Simulation summary

Q: What does PBE give for the (010) facet of AlIn5As6 [#8] (19.1 Å thick film)?
A: The electron affinity is 4.3 eV.